We ran r²SCAN on substitutional Si on the Al sublattice at the L12 Al₃Sc Σ11[11̄0](113) STGB (most favorable segregation site, 1 solute per 1.11 nm²) and found that its shortest Si-Al distance from the solute is 2.79 Å, its shortest Si-Sc distance from the solute is 2.79 Å, its Bader charge of the Si solute is -1.69 e and its Voronoi volume of the Si solute is 17.2 Å³.